First-principles data

Y2GaTe [Cmcm, orthorhombic] | DFT (PBEsol) | average DOS within approximately ±0.2 eV of the Fermi level: 0.661 states/eV per atom | Voigt–Reuss–Hill shear modulus: 42.42 GPa | VRH Young's modulus: 105.8 GPa | Poisson's ratio νH in the Hill approximation: 0.247 | longitudinal sound velocity vl (polycrystalline): 4.545 km s⁻¹ | vt (polycrystal): 2.634 km s⁻¹